| crystal | space group | method | result |
|---|---|---|---|
| Ta$_4$NiB | No. 124 | DFT (r2SCAN) | volume 14.5 Å^3/atom |
| PbSnBr$_4$ | No. 10 | r2SCAN+rVV10 shifted to the HSE06 gap | direct absorption edge (α = 1 μm⁻¹) 3.17 eV; theoretical absorption onset energy minus bandgap 0.44 eV; direct absorption edge (α = 10 μm⁻¹) 3.68 eV; 589 nm absorption coefficient due to k-conserving transitions 0.00 per μm; ideal solar conversion efficiency of a 0.5 micron thick PV cell without phonon-assisted absorption 3.3 % |